Computed values

With Meep, on r2SCAN, we obtain for Ba9In3O2 [No. 164] an ER of the wire-grid polarizer (WGP) at 193 nm of -1.4 dB and a transmittance of the wire-grid polariser at a wavelength of 193 nm of 11 %.

With an optimally tuned hybrid (PBE-based, with a spin-orbit correction), we obtain for Ba2HfO4 [I4/mmm] a theoretical band gap indirectness (E_dir − E_g) from the optimally tuned hybrid of 0.13 eV.

Calculations on YSe5(011) surface [No. 63] with r2SCAN+D4 yield an E_surf of 0.20 J/m^2.

With r²SCAN, we obtain for Li2BeSiS4 [No. 7] a total magnetic moment per atom of 0.00 Bohr magnetons per atom.

Calculations on Y3Ir3Zn [Cmcm] with PBEsol with the coupling to phonons yield an electronic specific heat coefficient γ of 15.07 mJ/(mol K²).

With r²SCAN, we obtain for ScSi2 [Cmmm] an E_f of -0.45 eV atom⁻¹.

With r2SCAN+rVV10, we obtain for Ba3Si2As4 [No. 15] an E_f of -1.00 eV atom⁻¹.

Calculations on Pt3Ag5 [No. 166] with the bands' velocities (r2SCAN, with PBEsol's spin-orbit correction) yield a plasma energy ħω_p calculated with r2SCAN, including any SOC shift of 4.92 eV.

Calculations on LiSbTeO6 [P-31c] with r²SCAN yield an incompressibility of 73 GPa.

Calculations on MnPtO4 [No. 109] with r²SCAN yield an E_f of -1.30 eV atom⁻¹.

With r²SCAN, we obtain for LaGeSbO6 [No. 149] a total magnetic moment per atom of 0.00 Bohr magnetons per atom.

With r2SCAN+rVV10, we obtain for Pd5Au [No. 65] (remark: the magnetic order is undecided) a highest magnetic moment on any atom of 0.26 μ_B, a net magnetization of 0.16 T, a magnitude of the spin polarisation of the Fermi-level density of states of 37 % and an energy of the lowest non-ferromagnetic order relative to the ferromagnetic state of 2 meV per magnetic atom.